DFT results

compound	symmetry	system	method	result	experiment
Sc3TiAu4	#123	-	MACE-MPA-0 (machine-learned potential)	formation energy per atom -0.68 eV atom⁻¹	-
BiBr3	C2/m	-	r²SCAN+rVV10	crystal density 5.282 g cm⁻³; mean nearest-neighbor separation 2.873 angstrom; lattice parameter along the a axis 7.135 angstrom; unit-cell edge length b 12.34 angstrom; unit-cell edge length c 6.825 angstrom; conventional unit-cell parameter β 110.2 deg	BiBr3 (P21/c): density 5720 kg/m³ (298 K)
GeSiS2Se2	C2	-	SCAN+rVV10	calculated energy band gap 2.02 eV	-
MoN	#194	-2.4% biaxial strain parallel to (10-10)	r²SCAN	min. optical phonon freq. at Γ (imag. as negative) 120.3 cm⁻¹	-